Computed values

At the AK13 level, C6H6N2O2Te in P-1 (+2% biaxial strain in the (001) plane) shows a hole mass (harmonic mean over directions) of 3.442 m_e.